First-principles data

When Ti [P6_3/mmc] (pure shear stress on the (10-10) plane in the [-12-10] direction) is calculated with DFT-r2SCAN (remark: in r2SCAN the structure is unstable, or nearly so, even before it's strained), the length of the most stretched Ti–Ti bond at 0% shear strain is 2.936 angstrom, the length of the most stretched Ti–Ti bond at 1.4% shear strain is 2.954 angstrom, the length of the most stretched Ti–Ti bond at 3.5% shear strain is 2.984 angstrom, the length of the most stretched Ti–Ti bond at 7% shear strain is 3.041 angstrom, the length of the most stretched Ti–Ti bond at 8.8% shear strain is 3.074 angstrom and the length of the most stretched Ti–Ti bond at 10.5% shear strain is 3.116 angstrom.